{"formula": "GeZrO4", "sg": "P-4m2, no. 115", "xc": "GGA-PBE", "E_f [eV/atom]": -2.29}
{"formula": "TiTaNbCo9", "sg": "P4mm, no. 99", "xc": "MACE-MPA-0 (machine-learned potential)", "E_f [eV/atom]": -0.22}